Si, rhenium at an interstitial site, charge 0, spin 1/2, about D2 symmetry, nucleus: Si with 4 Si at 2.36 Å, 6.08 Å from the atom with the most spin, mean of 8 alike by HSE06 (remark: sensitive to the k-mesh; the isotropic part lacks core polarization) -> principal ²⁹Si hyperfine value (smallest in size) -6.64 MHz, principal ²⁹Si hyperfine value (middle in size) -6.78 MHz, principal ²⁹Si hyperfine value (largest in size) -8.11 MHz